DFT results

Within transition-state theory on HSE06-D3(BJ)//r2SCAN+rVV10, the etch step (*O)3Si(OH) + FNO(g) → (*O)3SiF + OH(NO)(g) (FNO replacing OH) on amorphous SiO2 slab with an areal density of 4.1 OH per nm² (site with one Si atom initially bonded to four O atoms (1.59, 1.61, 1.64, 1.65 Å), 1.45 nm² surface cell) (remark: r2SCAN+rVV10 missed its lab check on barriers; a lower path may exist; one patch of a glass that a learned potential made; one site of one small amorphous model; the saddle may be that of another motion; the surface is metastable, as it has a lower form) is found to have a log10 of the reaction rate per free site (s⁻¹) from the gas at 1 Torr and 25 °C of -7.1, a log10 of the reaction rate per free site (s⁻¹) from the gas at 1 Torr and 250 °C of -3.9, a log10 of the reaction rate per free site (s⁻¹) from the gas at 1 Torr and 600 °C of -2.0, a base-10 logarithm of the forward rate constant in s⁻¹ at 25 °C, with the adsorbed state as the initial state of -1.8, a base-10 logarithm of the forward rate constant in s⁻¹ at 250 °C, with the adsorbed state as the initial state of 3.9 and a base-10 logarithm of the forward rate constant in s⁻¹ at 600 °C, with the adsorbed state as the initial state of 6.8.
Within transition-state theory on RPBE//r2SCAN+rVV10, the reaction Si-H* + MoO2Cl2 → Si-MoO2Cl* + HCl (ligand exchange on a hydrogen-ended surface) on Si(111) whose outermost Si atoms each hold one H (1.15 nm² surface cell) (remark: not checked against measurements) is found to have a log10 of the reaction rate per free site in s⁻¹ from the gas at 1 Torr and 100 °C of -26.7, a log10 of the reaction rate per free site in s⁻¹ from the gas at 1 Torr and 200 °C of -20.8, a log10 of the reaction rate per free site in s⁻¹ from the gas at 1 Torr and 300 °C of -17.0 and a log10 of the reaction rate per free site in s⁻¹ from the gas at 1 Torr and 400 °C of -14.2.